First-principles data

| compound | symmetry | system | theory | remark | result | experimental value |
|---|---|---|---|---|---|---|
| Sc7Ni2Ga | Cmc21 | - | DFT (r2SCAN) | - | net magnetic moment μ 0.27 μB per atom | - |
| KGaSb4 | Pnma | temperature: 600, bands: hse06, carriers: holes, doping: 19 | perturbation theory (r2SCAN) | - | ion-clamped dielectric constant passed to AMSET 11.5 | - |
| CaGe2O5 | P-1 | - | r2SCAN+rVV10 | - | shear modulus 71 GPa; Young's modulus 182 GPa | - |
| Cs2Nd2(SeO3)(TeO3)I4 | Pm | - | hybrid DFT (HSE06) | - | volume per atom 29.0 A^3/atom | - |
| CaGeO3 | I41/a | - | hybrid DFT (HSE06) | - | ΔEf -2.39 eV/atom | CaGeO3 (triclinic, P-1): formation enthalpy = -1285.3 kJ/mol (298 K) |
| TiNb4BeZn2 | I4/mcm | spin-orbit: if heavy | isotropic Eliashberg theory in r2SCAN | - | Tc from the isotropic Eliashberg equations using r2SCAN with any SOC correction applied 4.3 K | - |
| Ta3Mo3N4 | P4mm | - | DFT (r2SCAN) | - | theoretical density 12.72 g cm⁻³; E_hull (compound itself excluded from the hull) 62 meV atom⁻¹; atomisation energy per atom 6.85 eV/atom; D(EF) 0.30 per eV per atom | - |
| ZnRuO4 | P2/c | - | DFT (r2SCAN) | without scattering by spins | κph,a (300 K, r2SCAN BTE) 4.30 W/m·K; r2SCAN lattice thermal conductivity κL in the b direction at 300 K from the phonon Boltzmann equation 3.49 W/m·K; lattice thermal conductivity κL in the c direction at 300 K from the phonon BTE with the r2SCAN functional 7.51 W/m·K; isotopically pure average lattice thermal conductivity at 300 K (r2SCAN, BTE) 5.16 W/m·K; highest principal lattice thermal conductivity (LTC) at 300 K from an r2SCAN phonon BTE calculation 7.53 W/m·K | - |
| Ge3W4Se3S8 | P3 | - | r2SCAN+D4 | - | ΔEf -0.66 eV/atom | - |
| AlS | P2/m | - | DFT (r2SCAN) | - | volume per atom 23.6 A^3/atom | - |
| CuAl2-type Ta2Ni | I4/mcm | - | Meep, on r2SCAN | - | dense-line contrast of the mask 93.1 %; best focus (BF) difference between two pitches on the photomask 8.1 nm | - |
| In6GaSnO12 | R-3 | - | DFT (r2SCAN) | - | bulk modulus K 163 GPa | - |